DFT results

Within r2SCAN, AlCuPdZr (space group P-6m2) is found to have a rigidity modulus of 61.3 GPa, an E of 162 GPa, a Poisson's ratio ν of 0.32, a calculated density of 7.36 g/cc, a bulk modulus (K) of 147 GPa and a universal anisotropic index of 0.09.